| Formula | Symmetry | Case | Method | Result |
|---|---|---|---|---|
| orthorhombic In2HfO5 | No. 63 | (001) facet, 5.4 Å film | GW (G₀W₀@PBEsol) | theoretical lowest direct bandgap 3.463 eV |
| KBH4 | P42/nmc | (001) surface, 6.5 Å film | HSE06 hybrid DFT | EA 0.67 eV |